First-principles data

magnesium platinum arsenide (MgPtAs) (F-43m) | HSE06 | density of states within about 0.2 eV of the Fermi level 0.362 states/eV per atom | mean Fermi velocity 8.358 10⁵ m/s | shear modulus (Hill average) 31.74 GPa | Young's modulus (Hill average) 86.98 GPa | elastic constant C11 145.7 GPa | elastic constant C12 94.49 GPa
SrAgNiZn (R3m) | HSE06 | density of states within about 0.2 eV of the Fermi level 0.393 states/eV per atom | mean Fermi velocity 6.680 10⁵ m/s